crystal, space group, case, theory, substitution energy [eV]
Al2Ca3O6, "I4/mmm, tetragonal", "S_O (next to 1 Al), 1 in every 30 substituted", DFT-PBEsol, 3.21
Al2In2ScN5, "Imm2, orthorhombic", "Cd_Al, 1 in every 10 substituted", DFT-PBEsol, 5.12
Ta3Mo2, I4/mmm, "V substituting for Mo, 1 in 10", DFT-PBEsol, 0.51
Pt3TeSe5, -, "Sb substituting for Te in a sheet, 1 in 4", DFT (r2SCAN), 0.95